Relaxed structures from a DFT study of CH2NH2 adsorbed on Al-terminated D023-ZrAl3(110)

They can include metastable forms and reference structures, such as a clean host or a free molecule. Learned potentials proposed many of the starting structures, and made any amorphous part.

A slab (Al66CH4NZr18), relaxed in rev-vdW-DF2 with the first 48 atoms held:
90
Lattice="12.1265 0 0 -0.2084 12.1247 0 0 0 25" pbc="T T F"
Al 6.063 0 6
Al 0.993 1.01 6
Al 8.05 2.021 6
Al 2.979 3.031 6
Al 10.036 4.042 6
Al 4.966 5.052 6
Al -0.104 6.062 6
Al 6.952 7.073 6
Al 1.882 8.083 6
Al 8.938 9.094 6
Al 3.869 10.104 6
Al 10.925 11.114 6
Al 3.529 0.505 7.417
Zr 10.662 1.439 7.417
Zr 5.437 2.602 7.417
Al 0.444 3.537 7.417
Al 7.502 4.546 7.417
Zr 2.508 5.481 7.417
Zr 9.41 6.644 7.417
Al 4.416 7.579 7.417
Al 11.474 8.588 7.417
Zr 6.481 9.523 7.417
Zr 1.256 10.685 7.417
Al 8.389 11.62 7.417
Al 6.063 0 8.834
Al 0.993 1.01 8.834
Al 8.05 2.021 8.834
Al 2.979 3.031 8.834
Al 10.036 4.042 8.834
Al 4.966 5.052 8.834
Al -0.104 6.062 8.834
Al 6.952 7.073 8.834
Al 1.882 8.083 8.834
Al 8.938 9.094 8.834
Al 3.869 10.104 8.834
Al 10.925 11.114 8.834
Zr 3.451 0.581 10.25
Al 10.584 1.516 10.25
Al 5.515 2.525 10.25
Zr 0.522 3.46 10.25
Zr 7.423 4.623 10.25
Al 2.43 5.558 10.25
Al 9.488 6.567 10.25
Zr 4.495 7.502 10.25
Zr 11.396 8.665 10.25
Al 6.403 9.599 10.25
Al 1.334 10.608 10.25
Zr 8.467 11.543 10.25
Al 6.064 0 11.581
Al 8.05 2.023 11.586
Al 10.035 4.045 11.587
Al -0.103 6.063 11.582
Al 1.887 8.083 11.587
Al 3.872 10.105 11.584
Al 1.004 1.021 11.719
Al 2.961 3.014 11.727
Al 4.969 5.054 11.694
Al 6.938 7.061 11.728
Al 8.954 9.107 11.722
Al 10.914 11.104 11.72
Zr 10.651 1.455 13.049
Zr 5.443 2.585 13.04
Zr 9.424 6.643 13.045
Zr 6.483 9.54 13.038
Zr 1.272 10.673 13.048
Zr 2.498 5.488 13.051
Al 3.47 0.554 13.405
Al 0.5 3.477 13.411
Al 7.397 4.656 13.373
Al 4.529 7.478 13.383
Al 11.421 8.65 13.408
Al 8.453 11.571 13.405
Al 8.044 2.037 14.233
Al 10.02 4.053 14.236
Al 12.02 6.063 14.226
Al 1.897 8.081 14.235
Al 3.884 10.085 14.232
Al 5.857 12.122 14.224
Al 1.005 1.019 14.528
Al 2.956 2.998 14.534
Al 8.967 9.125 14.53
Al 10.918 11.108 14.529
Al 4.869 4.955 14.59
Al 7.039 7.165 14.688
N 5.6 5.289 16.447
C 6.257 6.649 16.507
H 6.317 4.562 16.567
H 5.464 7.377 16.734
H 4.923 5.153 17.21
H 6.986 6.675 17.333

A slab (Al66CH4NZr18), relaxed in rev-vdW-DF2 with the first 48 atoms held:
90
Lattice="12.1265 0 0 -0.2084 12.1247 0 0 0 25" pbc="T T F"
Al 6.063 0 6
Al 0.993 1.01 6
Al 8.05 2.021 6
Al 2.979 3.031 6
Al 10.036 4.042 6
Al 4.966 5.052 6
Al -0.104 6.062 6
Al 6.952 7.073 6
Al 1.882 8.083 6
Al 8.938 9.094 6
Al 3.869 10.104 6
Al 10.925 11.114 6
Al 3.529 0.505 7.417
Zr 10.662 1.439 7.417
Zr 5.437 2.602 7.417
Al 0.444 3.537 7.417
Al 7.502 4.546 7.417
Zr 2.508 5.481 7.417
Zr 9.41 6.644 7.417
Al 4.416 7.579 7.417
Al 11.474 8.588 7.417
Zr 6.481 9.523 7.417
Zr 1.256 10.685 7.417
Al 8.389 11.62 7.417
Al 6.063 0 8.834
Al 0.993 1.01 8.834
Al 8.05 2.021 8.834
Al 2.979 3.031 8.834
Al 10.036 4.042 8.834
Al 4.966 5.052 8.834
Al -0.104 6.062 8.834
Al 6.952 7.073 8.834
Al 1.882 8.083 8.834
Al 8.938 9.094 8.834
Al 3.869 10.104 8.834
Al 10.925 11.114 8.834
Zr 3.451 0.581 10.25
Al 10.584 1.516 10.25
Al 5.515 2.525 10.25
Zr 0.522 3.46 10.25
Zr 7.423 4.623 10.25
Al 2.43 5.558 10.25
Al 9.488 6.567 10.25
Zr 4.495 7.502 10.25
Zr 11.396 8.665 10.25
Al 6.403 9.599 10.25
Al 1.334 10.608 10.25
Zr 8.467 11.543 10.25
Al 8.051 2.028 11.602
Al -0.1 6.068 11.579
Al 1.884 8.084 11.581
Al 3.868 10.103 11.581
Al 5.853 12.121 11.584
Al 1.001 1.024 11.714
Al 2.967 3.021 11.712
Al 10.026 4.043 11.655
Al 4.986 5.063 11.721
Al 6.943 7.058 11.715
Al 8.95 9.108 11.711
Al 10.913 11.105 11.714
Zr 10.656 1.44 13.016
Zr 5.435 2.587 13.045
Zr 2.513 5.488 13.046
Zr 9.428 6.659 13.032
Zr 6.476 9.518 13.047
Zr 1.267 10.678 13.044
Al 7.512 4.55 13.328
Al 3.456 0.563 13.421
Al 0.479 3.491 13.415
Al 4.498 7.501 13.434
Al 11.416 8.666 13.42
Al 8.44 11.573 13.405
Al -0.093 6.088 14.223
Al 1.888 8.082 14.229
Al 3.871 10.098 14.229
Al 5.833 12.111 14.226
Al 7.994 1.973 14.344
Al 10.087 4.105 14.448
Al 0.979 1.026 14.534
Al 2.964 3.023 14.53
Al 5.018 5.041 14.54
Al 6.976 7.016 14.533
Al 8.95 9.106 14.533
Al 10.91 11.131 14.537
N 8.673 2.274 16.241
C 9.377 3.614 16.308
H 9.372 1.526 16.352
H 8.615 4.365 16.568
H 7.99 2.158 17.001
H 10.131 3.6 17.112

A slab (Al66CH4NZr18), relaxed in rev-vdW-DF2 with the first 48 atoms held:
90
Lattice="12.1265 0 0 -0.2084 12.1247 0 0 0 25" pbc="T T F"
Al 6.063 0 6
Al 0.993 1.01 6
Al 8.05 2.021 6
Al 2.979 3.031 6
Al 10.036 4.042 6
Al 4.966 5.052 6
Al -0.104 6.062 6
Al 6.952 7.073 6
Al 1.882 8.083 6
Al 8.938 9.094 6
Al 3.869 10.104 6
Al 10.925 11.114 6
Al 3.529 0.505 7.417
Zr 10.662 1.439 7.417
Zr 5.437 2.602 7.417
Al 0.444 3.537 7.417
Al 7.502 4.546 7.417
Zr 2.508 5.481 7.417
Zr 9.41 6.644 7.417
Al 4.416 7.579 7.417
Al 11.474 8.588 7.417
Zr 6.481 9.523 7.417
Zr 1.256 10.685 7.417
Al 8.389 11.62 7.417
Al 6.063 0 8.834
Al 0.993 1.01 8.834
Al 8.05 2.021 8.834
Al 2.979 3.031 8.834
Al 10.036 4.042 8.834
Al 4.966 5.052 8.834
Al -0.104 6.062 8.834
Al 6.952 7.073 8.834
Al 1.882 8.083 8.834
Al 8.938 9.094 8.834
Al 3.869 10.104 8.834
Al 10.925 11.114 8.834
Zr 3.451 0.581 10.25
Al 10.584 1.516 10.25
Al 5.515 2.525 10.25
Zr 0.522 3.46 10.25
Zr 7.423 4.623 10.25
Al 2.43 5.558 10.25
Al 9.488 6.567 10.25
Zr 4.495 7.502 10.25
Zr 11.396 8.665 10.25
Al 6.403 9.599 10.25
Al 1.334 10.608 10.25
Zr 8.467 11.543 10.25
Al 8.049 2.02 11.582
Al 10.034 4.044 11.585
Al 12.02 6.064 11.585
Al 1.882 8.083 11.582
Al 3.871 10.102 11.584
Al 5.857 12.123 11.585
Al 1.007 1.025 11.723
Al 2.962 3.014 11.722
Al 4.967 5.054 11.711
Al 6.935 7.057 11.724
Al 8.951 9.105 11.704
Al 10.918 11.107 11.721
Zr 10.652 1.459 13.046
Zr 5.443 2.583 13.043
Zr 2.487 5.488 13.043
Zr 9.405 6.653 13.029
Zr 6.494 9.519 13.035
Zr 1.276 10.676 13.045
Al 3.468 0.562 13.417
Al 0.5 3.479 13.415
Al 7.416 4.633 13.444
Al 4.506 7.496 13.444
Al 11.391 8.667 13.444
Al 8.466 11.545 13.458
Al 8.047 2.023 14.226
Al 10.023 4.065 14.231
Al 11.998 6.074 14.23
Al 1.882 8.082 14.226
Al 3.892 10.092 14.23
Al 5.862 12.104 14.23
Al 1.006 1.023 14.538
Al 2.963 3.017 14.538
Al 4.944 5.032 14.514
Al 10.938 11.127 14.526
Al 8.942 9.11 14.633
Al 6.925 7.037 14.724
C 7.375 7.647 16.631
N 8.667 8.443 16.56
H 9.457 7.8 16.699
H 6.585 8.346 16.945
H 8.727 9.143 17.31
H 7.467 6.865 17.399
